{"compound": "InZnAc2", "space_group": "Fm-3m", "method": "r2SCAN", "remark": "the magnetic order is undecided", "maximum local magnetic moment [μ_B]": 0.07, "saturation magnetization [T]": 0.04, "unsigned degree of spin polarisation at EF [%]": 1, "FM stabilisation energy against the most favourable competing order [meV per magnetic atom]": 0.0}
{"compound": "MoCrSr2O6", "space_group": "I4/m", "system": "neutral vacant O site, oxygen chemical potential at its upper limit", "method": "r2SCAN", "formation energy [eV]": 5.51}
{"compound": "LaCO", "space_group": "C2/m", "system": "B replacing C", "method": "the study of a defect (r2SCAN+rVV10, against HSE06's band edges)", "defect formation energy at mid-gap under the most favorable growth conditions [eV]": 0.66}
{"compound": "Cd2HgY3Cs3Se9", "space_group": "Cmcm", "method": "r2SCAN", "r2SCAN electronic dielectric constant": 5.25}